First-principles data

We ran optB88-vdW on the PbTe(11-20) surface in P6_3/mmc (13.5 Å thick film) and found that its electron affinity is 4.1 eV. In experiments on PbTe (phase not stated), the electron affinity is 4.6 eV (77 K).
We ran DFT-r2SCAN on the (010) surface of TiCoP in Pnma (5.3 Å film) and found that its mean distance to the nearest neighbour is 2.280 Å, its distance between the film's outermost nuclei is 3.707 Å and its shortest distance between two atoms is 2.105 Å.